Simulation summary

amorphous SiOₓ with x = 1.5 (modelled as Si44O66), reaction Si-Si + HF → Si-F + H-Si of one molecule with one Si-Si bond, at one 2.32 Å bond picked as typical, with the attacked Si bonded to 3 O and 1 Si, and the leaving Si to 2 O and 2 Si at angles of 97°, 109° and 130° to the bond
functional: PBE0-D3(BJ) on r2SCAN+rVV10 geometries
remark: not checked against measurements; the glass is a bond-switching model
insertion energy of the intact molecule from the gas phase to a site beside the bond in the empty glass: 0.01 eV

hydrogenated amorphous silicon carbonitride (SiCN:H) with 39% H (modelled as Si36N22C28H54), reaction Si-H + HBr → Si-Br + H2 of one molecule with one Si-H bond, at one 1.5 Å bond picked for a low transition state, with the attacked Si bonded to 1 H, 2 N and 1 C, and the leaving H to 1 Si
functional: rev-vdW-DF2 on r2SCAN+rVV10 geometries
remark: not checked against measurements; the glass is a bond-switching model
insertion energy of the intact molecule from the gas phase to a site beside the bond in the empty glass: -0.54 eV

organosilicate glass (SiCOH) with CH3/Si = 2/3 (Si27C18O45H54 model), reaction Si-O + H2S → Si-SH + H-O of one molecule with one Si-O bond, cleavage of one 1.64 Å bond chosen for a low-lying product, between an attacked Si bonded to 3 O and 1 C and a leaving O bridging 2 Si at an angle of 134°
functional: rev-vdW-DF2 on r2SCAN+rVV10 geometries
remark: not checked against measurements; the glass is a bond-switching model; includes a lasting rearrangement of the glass
insertion energy of the intact molecule from the gas phase to a site beside the bond in the empty glass: -0.06 eV

a-Si3N4, reaction Si-N + H2S → Si-SH + H-N of one molecule with one Si-N bond, one typical bond, r = 1.81 Å, θ(Si–N–Si) = 114°/125° to it, nearest neighbors of attacked Si: 4 N, of leaving N: 3 Si
functional: rev-vdW-DF2 on r2SCAN+rVV10 geometries
remark: not checked against measurements; a learned potential made the glass; other bonds change too
insertion energy of the intact molecule from the gas phase to a site beside the bond in the empty glass: 3.58 eV